Calculated properties

With r2SCAN on a learned potential's geometries, we obtain for an extra Ar atom in amorphous Ti37Al27C36 (mean over cells) (remark: a learned potential made the glass; too high, as those sites weren't relaxed in DFT) a median relative site energy vs. the most stable site, other sites only of 3.13 eV.
Calculations on the first-order saddle point for B diffusion into the stepped Ru(10-15) surface (1.0 B atoms per nm², between the lowest-energy site up to 2.15 Å below the surface and the lowest-energy site 2.15–4.3 Å below it) with rev-vdW-DF2 yield a signed vertical distance of B above the clean slab's top atoms of -4.12 Å, a shortest B–Ru distance of 1.88 Å and an atoms-in-molecules (AIM) charge of boron of 0.62 e.